Computed values

Crystal & System & Theory & Remark & Result \\
\hline
dissociation of adsorbed HCOOH into adsorbed COOH and H on Br-precovered Mo(110) (5.3 Br atoms per nm²) & cell cross-section 1.12 nm^2 & harmonic transition-state theory on optB88-vdW//rev-vdW-DF2 & the same calculation in rev-vdW-DF2 missed its lab check on clean surfaces' barriers; the layer rearranges into a higher form than its reference, and a lower one may exist; the barrier may be too high, as the path starts above the reactants' lowest state & log₁₀ of the forward rate constant k$_{f}$ (s⁻¹) at 200 °C 10.0; log₁₀ of the forward rate constant k$_{f}$ (s⁻¹) at 300 °C 10.7; log₁₀ of the forward rate constant k$_{f}$ (s⁻¹) at 400 °C 11.1; log10(k$_{rev}$/s⁻¹) at 300 °C, per site at unit coverages 4.6 \\
the reaction CH2NH2* → CH2* + NH2* on Ru(10-11) & - & harmonic transition-state theory on r2SCAN+rVV10//rev-vdW-DF2 & the same calculation in rev-vdW-DF2 missed its lab check on barriers & log₁₀ of the forward rate constant k$_{f}$ (s⁻¹) at 200 °C 2.7; log₁₀ of the forward rate constant k$_{f}$ (s⁻¹) at 300 °C 4.6; log₁₀ of the forward rate constant k$_{f}$ (s⁻¹) at 400 °C 6.0; log10(k$_{rev}$/s⁻¹) at 300 °C, per site at unit coverages -3.4 \\
elementary step *C$_{2}$H$_{2}$ → 2 *CH on Rh(111) in the presence of 6.0 preadsorbed CO species per nm² & cell cross-section 1.01 nm^2 & harmonic transition-state theory on optB88-vdW//rev-vdW-DF2 & the same calculation in rev-vdW-DF2 missed its lab check on clean surfaces' barriers & log₁₀ of the forward rate constant k$_{f}$ (s⁻¹) at 200 °C 5.4; log₁₀ of the forward rate constant k$_{f}$ (s⁻¹) at 300 °C 6.7; log₁₀ of the forward rate constant k$_{f}$ (s⁻¹) at 400 °C 7.6; log10(k$_{rev}$/s⁻¹) at 300 °C, per site at unit coverages 3.5 \\
splitting of an adsorbed CO species into atomic C and atomic O, both adsorbed on Ir(211) & - & harmonic transition-state theory on rev-vdW-DF2 & this method missed its lab check on barriers & log₁₀ of the forward rate constant k$_{f}$ (s⁻¹) at 200 °C -9.9; log₁₀ of the forward rate constant k$_{f}$ (s⁻¹) at 300 °C -6.2; log₁₀ of the forward rate constant k$_{f}$ (s⁻¹) at 400 °C -3.5; log10(k$_{rev}$/s⁻¹) at 300 °C, per site at unit coverages 1.5; log10 of the reactive sticking probability at 300 °C -0.9 \\